When In₈Au₃Sr₃ in No. 71 is calculated with r²SCAN, the PDOS(EF) of strontium 4d orbitals per eV per atom of Sr is 0.44, the PDOS(EF) of gold 5d orbitals per eV per atom of Au is 0.072, the PDOS(EF) of indium 5s orbitals per eV per atom of In is 0.067 and the PDOS(EF) of indium 5p orbitals per eV per atom of In is 0.30.
When Zn₄ScCa in No. 47 is calculated with r²SCAN, the PDOS(EF) of calcium 3d orbitals per eV per atom of Ca is 0.57, the PDOS(EF) of scandium 3d orbitals per eV per atom of Sc is 1.01 and the PDOS(EF) of zinc 3d orbitals per eV per atom of Zn is 0.007.
We ran r²SCAN on ZnNiCo₂N in No. 123 and found that its PDOS(EF) of cobalt 3d orbitals per eV per atom of Co is 0.72, its PDOS(EF) of nickel 3d orbitals per eV per atom of Ni is 0.34, its PDOS(EF) of zinc 3d orbitals per eV per atom of Zn is 0.002 and its PDOS(EF) of nitrogen 2p orbitals per eV per atom of N is 0.085.
We ran r²SCAN on Ge₅Se₄S in No. 12 and found that its PDOS(EF) of germanium 4s orbitals per eV per atom of Ge is 0.00, its PDOS(EF) of germanium 4p orbitals per eV per atom of Ge is 0.001, its PDOS(EF) of selenium 4p orbitals per eV per atom of Se is 0.00 and its PDOS(EF) of sulfur 3p orbitals per eV per atom of S is 0.00.
When SnHfScC in No. 186 is calculated with r²SCAN, the PDOS(EF) of scandium 3d orbitals per eV per atom of Sc is 0.36, the PDOS(EF) of hafnium 5d orbitals per eV per atom of Hf is 0.39, the PDOS(EF) of tin 5s orbitals per eV per atom of Sn is 0.018, the PDOS(EF) of tin 5p orbitals per eV per atom of Sn is 0.13 and the PDOS(EF) of carbon 2p orbitals per eV per atom of C is 0.037.
We ran r²SCAN on Ga₃Ru₂Sr₂ in No. 12 and found that its PDOS(EF) of strontium 4d orbitals per eV per atom of Sr is 0.28, its PDOS(EF) of ruthenium 4d orbitals per eV per atom of Ru is 1.01, its PDOS(EF) of gallium 4s orbitals per eV per atom of Ga is 0.032 and its PDOS(EF) of gallium 4p orbitals per eV per atom of Ga is 0.33.
We ran r²SCAN on Rh₄Ti₃Si in No. 51 and found that its PDOS(EF) of titanium 3d orbitals per eV per atom of Ti is 1.08, its PDOS(EF) of rhodium 4d orbitals per eV per atom of Rh is 0.41 and its PDOS(EF) of silicon 3p orbitals per eV per atom of Si is 0.20.
When InZn₂Zr₂ in No. 127 is calculated with r²SCAN, the PDOS(EF) of zirconium 4d orbitals per eV per atom of Zr is 0.80, the PDOS(EF) of zinc 3d orbitals per eV per atom of Zn is 0.015, the PDOS(EF) of indium 5s orbitals per eV per atom of In is 0.012 and the PDOS(EF) of indium 5p orbitals per eV per atom of In is 0.086.
When Ni₆YAs₄ in No. 187 is calculated with r²SCAN, the PDOS(EF) of yttrium 4d orbitals per eV per atom of Y is 0.31, the PDOS(EF) of nickel 3d orbitals per eV per atom of Ni is 0.50, the PDOS(EF) of arsenic 4s orbitals per eV per atom of As is 0.061 and the PDOS(EF) of arsenic 4p orbitals per eV per atom of As is 0.29.
When In₂RhCaBa in No. 123 is calculated with r²SCAN, the PDOS(EF) of barium 5d orbitals per eV per atom of Ba is 1.37, the PDOS(EF) of calcium 3d orbitals per eV per atom of Ca is 0.16, the PDOS(EF) of rhodium 4d orbitals per eV per atom of Rh is 0.52, the PDOS(EF) of indium 5s orbitals per eV per atom of In is 0.024 and the PDOS(EF) of indium 5p orbitals per eV per atom of In is 0.48.
We ran r²SCAN on Nb₂GaS₄ in No. 44 and found that its PDOS(EF) of gallium 4s orbitals per eV per atom of Ga is 0.095, its PDOS(EF) of gallium 4p orbitals per eV per atom of Ga is 0.049, its PDOS(EF) of niobium 4d orbitals per eV per atom of Nb is 0.96 and its PDOS(EF) of sulfur 3p orbitals per eV per atom of S is 0.13.
We ran r²SCAN on AlTi3N4 in Pm-3m and found that its PDOS(EF) of aluminum 3p orbitals per eV per atom of Al is 0.002, its PDOS(EF) of titanium 3d orbitals per eV per atom of Ti is 0.85 and its PDOS(EF) of nitrogen 2p orbitals per eV per atom of N is 0.077.